HSE06 gives trigonal InAgKBr₆ [P312, trigonal] a maximum magnitude of the atomic-sphere moment μ(Ag) of 0.31 μ_B and a maximum magnitude of the atomic-sphere moment μ(Br) of 0.19 μ_B.